Calculated properties

| Crystal | Symmetry | System | Functional | Remark | Result |
|---|---|---|---|---|---|
| YNbGa | P4/nmm | - | PBEsol+DMFT | - | largest paramagnetic-state d-shell local moment at long times 0.094 μB; highest instantaneous on-site magnetic moment of the d electrons 1.751 μB; quasiparticle mass renormalisation 1.062 |
| orthorhombic Ti$_{2}$CdN | Cmcm | cell parameters taken from Zr$_{2}$CdN | r2SCAN | without LO-TO splitting | maximum zone-center phonon frequency (no LO-TO splitting) 471 1/cm |